{"formula": "Nb2IrPdSi2", "sg": "#26", "case": "(010) surface, d_slab = 14.6 Å", "xc": "hybrid DFT (HSE06)", "density of states within about 0.2 eV of the Fermi level [states/eV per atom]": 0.471}
{"formula": "Cu4Zn4Al", "sg": "#139", "xc": "MS-PBEl", "remark": "doubtful: it includes the strain energy of another functional's geometry", "energy of formation [eV/atom]": -0.09}
{"formula": "HfTiPt2Se8", "case": "sheet", "xc": "AM05", "remark": "doubtful", "electron affinity [eV]": 4.49}
{"formula": "ZrI2", "case": "Br substituting for I (site 1 of 2) in a sheet, 1 in 24", "xc": "r²SCAN+D3(BJ)-ATM", "ionization energy [eV]": 4.30}
{"formula": "ordered Hf0.125Zr0.25Ti0.625N", "sg": "#160", "case": "C incorporated on the N sublattice (site 3 of 8), C doping level: 12.5%", "xc": "DFT (PBEsol)", "density of states within about 0.4 eV of the Fermi level [states/eV per atom]": 0.363}
{"formula": "CaPdAgZn", "sg": "#160", "case": "(11-20) surface, d_slab = 6.6 Å", "xc": "DFT (PBEsol)", "surface energy [J/m2]": 1.02}
{"formula": "Li2Cu2TiS4", "sg": "#121", "case": "neutral Cu vacancy, pure-element reservoirs, 36-atom supercell", "xc": "MACE-MPA-0+D3(BJ) (machine-learned potential)", "defect formation energy [eV]": 0.84}
{"formula": "V4Rh", "sg": "#12", "case": "(001) surface, d_slab = 15.7 Å", "xc": "DFT (r2SCAN)", "density of states within about 0.2 eV of the Fermi level [states/eV per atom]": 0.990}
{"formula": "ZnNbF6", "sg": "#149", "case": "(11-20) surface, d_slab = 7.5 Å", "xc": "hybrid DFT (HSE06)", "theoretical band gap [eV]": 0.00}
{"formula": "SnZnSe2", "sg": "#186", "xc": "rVV10", "volume [Å³/atom]": 28.8}
{"formula": "Au4In3Sn2Sb", "sg": "#156", "case": "neutral Au antisite on the In site (site 1 of 3), simulation box of 30 atoms", "xc": "DFT (r2SCAN)", "mean outward shift of the defect site's first shell of neighbours [Å]": 0.040, "largest shift of a host atom [Å]": 0.245}
{"formula": "Fe5Co3", "sg": "#166", "case": "Ru incorporated on the Fe sublattice (next to 5 Co and 3 Fe), 1 out of 20", "xc": "DFT (r2SCAN)", "density of states within about 0.4 eV of the Fermi level [states/eV per atom]": 0.327, "spin polarisation near the Fermi level [%]": -13.63, "net spin moment of the cell [μB]": 75.71, "largest spin moment on one atom [μB]": 3.025}
{"formula": "ordered LaFeSi1.25Ge0.75", "sg": "#8", "xc": "r²SCAN+rVV10", "remark": "doubtful: it includes the strain energy of another functional's geometry", "energy of formation [eV/atom]": -0.55}
{"formula": "SnGeSi2O8", "sg": "P-4", "xc": "HISS", "theoretical widest gap near the Fermi level [eV]": 6.800, "theoretical gap between filled and empty levels [eV]": 6.800}
{"formula": "ordered RbLiSe0.5Te0.5", "sg": "#99", "xc": "hybrid DFT (HSE06)", "theoretical band gap [eV]": 3.20}
{"formula": "Sn3Ge3Se5Te", "sg": "#156", "case": "Pb incorporated on the Sn sublattice (site 2 of 3), 1 out of 9", "xc": "DFT (PBEsol)", "substitution energy [eV]": -0.10}